With r2SCAN meta-GGA, we obtain for the (110) chalcopyrite AuInSe$_2$ surface (remark: perhaps lowered by a distortion) a surface energy γ of 0.14 J/m2. With r2SCAN+U, we obtain for the (110) inverse trirutile Cr$_2$WO$_6$ surface (space group P4$_2$/mnm) a surface energy γ of 1.28 J/m2. With r2SCAN meta-GGA, we obtain for the (110) pyrochlore scandium pyrogermanate surface (remark: may be polar) a surface energy γ of 1.71 J/m2. Calculations on the (101) SrGe(PO$_4$)$_2$ surface (space group C2/m) with r2SCAN meta-GGA yield a surface energy γ of 0.76 J/m2. Calculations on the (410) strontium indate surface (space group Pnma) with r2SCAN meta-GGA yield a surface energy γ of 1.26 J/m2. With r2SCAN meta-GGA, we obtain for the (210) AgCu$_2$SbS$_4$ surface (space group Pmn2$_1$) a surface energy γ of 0.30 J/m2. With r2SCAN meta-GGA, we obtain for the (2-1-11) chromium(III) selenide surface (space group P-31c) a surface energy γ of 0.75 J/m2. Calculations on the (11-2) Fe$_7$Ni$_3$ surface (space group C2/m) with r2SCAN meta-GGA yield a surface energy γ of 2.30 J/m2.